Calculated properties

Task: estimate the r2SCAN+rVV10 result for the reaction O-H* + Ti(NMe2)4 → O-Ti(NMe2)3* + HNMe2 (first ligand exchange) on Si(100)-2×1 surface with one OH and one H per dimer and all OH groups aligned on one side of the row (cell area 1.18 nm²).
Answer: change in the supercell dipole moment along the outward surface normal from the pre-reaction surface to the TS 0.33 e Å, Hirshfeld partial charge of the reacting O at the TS -0.30 e, Hirshfeld partial charge of the reacting H at the TS 0.07 e, Hirshfeld partial charge of the reacting Ti at the TS 0.86 e, Hirshfeld partial charge of the reacting N at the TS -0.22 e and net change over the step in the simulation cell's out-of-plane dipole (positive outwards, initial surface to final surface, any gas-phase product removed) 0.38 e Å

Q: What does r2SCAN+rVV10 give for the etch step (*N)2(*NH)SiCl + HF(g) + NH3(g) → (*N)(*NH)SiClF + *NH + NH3(g) (HF breaking the Si-N back bond (to *N), with NH3 as the proton's relay) on β-Si3N4(0001) with Cl and NH coverages of 6.0 and 6.0 nm⁻² (cell area 1.50 nm²)?
A: The change in perpendicular dipole moment per cell from the starting surface to the end of the step (positive towards the vacuum, any evolved gas removed) is -0.08 e Å.

Q: What does r2SCAN+rVV10 give for the etch step H(g) → H (on the site's neighbour Si), with none of the surface's bonds parted (the first reaction of H• near the Si-Si back bond of (*Si)2SiH2; once the site has reacted with 1 H2) on Si0.5Ge0.5(100)-(2×1), with one H on each dimer atom (near the site: one Si that starts bonded to Si at 2.35, Si at 2.36, Si at 2.39 and Ge at 2.41 Å, 1.22 nm² cell) (remark: one random arrangement of the alloy)?
A: The Δμ⊥ per cell (initial surface → adsorbed products, outward positive) is -0.05 e Å.

Task: estimate the r2SCAN+rVV10 result for the etch step (*Ge)(*GeH)GeI2 + HI(g) → (*Ge)GeI3 + *GeH2 (HI breaking the Ge-Ge chain bond; once the site has reacted with 1 HI) on H-covered Ge(110) with one adatom bound to each topmost Ge (cell area 1.36 nm²) (remark: other bonds change too; the saddle covers only a later part of the step).
Answer: Δμz per cell (TS − initial surface, z pointing out of the surface) -0.57 e Å, Hirshfeld charge of the reacting I in the TS -0.14 e and Hirshfeld charge of the reacting H in the TS -0.04 e